GGA-PBEsol run on manganese chromium selenide (MnCr2Se4) in #2 finished: maximum local spin moment = 3.882 μ_B